DFT results

## Ag₂CrF₈Ga(010) slab (No. 65), 11.4 Å thick
HISS results
calculated band-gap energy: 5.2 eV